Calculated properties

When Hf on Al's site next to Hf on Al's site in wurtzite AlN [P63mc] (charge 0, spin 1, about Cs symmetry, nucleus: Al with 4 N at 1.88 to 1.89 Å, 3.27 Å from the atom with the most spin, mean of 2 alike) is calculated with PBEsol on HSE06 geometries (remark: the ground state is unsure; the isotropic part lacks core polarization), the isotropic ²⁷Al HFCC is 11.2 MHz and the ²⁷Al anisotropic hyperfine constant b (A∥ = a + 2b) is 0.73 MHz.